{"formula": "antiperovskite Er3TlC", "sg": "Pm-3m", "case": "(1 0 0)-oriented surface", "xc": "PBEsol", "surface energy [J/m2]": 1.31}
{"formula": "Al5As3Se3", "sg": "Cm", "xc": "HSE06", "volume [Å³/atom]": 24.1}
{"formula": "Cu7Mn11O24", "sg": "P1", "xc": "r2SCAN+U, quasi-harmonic to first order", "mean linear thermal expansion at 300 K by r2SCAN+U [10⁻⁶/K]": 8.4, "mean linear thermal expansion from 300 to 1000 K by r2SCAN+U [10⁻⁶/K]": 10.0, "mean Grüneisen parameter at 300 K by r2SCAN+U": 1.28, "thermal pressure coefficient at 300 K by r2SCAN+U [MPa/K]": 3.92}
{"formula": "MoCr3", "sg": "Cmcm", "case": "(3 1 0)-oriented surface, no spin", "xc": "LDA", "surface energy [J/m2]": 3.76}
{"formula": "CuMg2AlSe4", "sg": "I-42m", "xc": "r2SCAN", "density [g/cm³]": 3.97, "energy above competing phases [meV/atom]": 18, "cohesive energy [eV/atom]": 3.73}
{"formula": "Fe7Rh", "sg": "Im-3m", "xc": "r2SCAN+DMFT at 600 K with a fixed double counting, paramagnetic, from the conductivity under 0.5 eV", "plasma energy of the conductivity under 0.5 eV by DMFT [eV]": 5.41}
{"formula": "CuGeAsS", "sg": "R3m", "xc": "r2SCAN", "bulk modulus [GPa]": 76}
{"formula": "BaAgGa6", "sg": "P4/mmm", "xc": "isotropic Eliashberg theory in r2SCAN", "superconducting temperature by isotropic Eliashberg theory [K]": 1.3}
{"formula": "barium trisulfide (BaS3)", "sg": "P-421m", "xc": "r2SCAN+rVV10", "bulk modulus [GPa]": 42}
{"formula": "Ba3Ge2N2", "sg": "P21/m", "case": "(11-1) surface", "xc": "r2SCAN", "surface energy [J/m2]": 0.61}
{"formula": "chalcopyrite cadmium silicon arsenide", "xc": "MPB, on r2SCAN+rVV10 with the gap of HSE06", "least pitch of two waveguides at 1550 nm [nm]": 1052}
{"formula": "CaVO2", "sg": "R-3m", "xc": "r2SCAN", "largest atomic moment [μB]": 2.12, "magnetisation [T]": 0.00, "lead of parallel spins over the best other order [meV per magnetic atom]": -176}